DFT results

Task: estimate the r²SCAN result for an O atom (bonded to 1 In and 3 Zn at 1.92 to 2.14 Å) in a-In-Zn-O (cation ratio In:Zn = 1:1) (defect-free, melt-quenched sample 7) (remark: such values missed their lab check; a learned potential made the glass).
Answer: quadrupole coupling C_Q of ¹⁷O 2.28 MHz and field-gradient asymmetry η 0.27